DFT results

At the hybrid DFT (HSE06) level, trigonal Ge2SSe2Te (P3m1) (at the lattice parameters of Pt2SSe2Te) shows a theoretical band gap of 0.00 eV.